compound	space group	case	theory	remark	result
monoclinic InGaSTe	Pm, #6	-1% biaxial strain in the (001) plane	GGA-PBEsol	doubtful	static relative permittivity 22.7
orthorhombic LuNbGe$_4$	Amm2, #38	on the lattice of LuHfGe4	r²SCAN	-	wavenumber of the lowest-lying optical phonon at the Brillouin zone centre (negative if imaginary) 76.99 cm^-1
tetragonal HgZn$_4$S$_5$	I-4, #82	-	SevenNet-0 (machine-learned potential)	-	polycrystalline shear modulus in the Voigt-Reuss-Hill approximation 25.81 GPa; E$_{VRH}$ 68.34 GPa; C11 92.75 GPa; C12 46.92 GPa; C13 54.13 GPa; C33 86.05 GPa
tetragonal Ti$_3$TaIn$_2$	P4/mmm, #123	at 5 GPa	LDA (VWN)	-	N(E) within ~0.2 eV of E$_F$ 0.712 states/eV per atom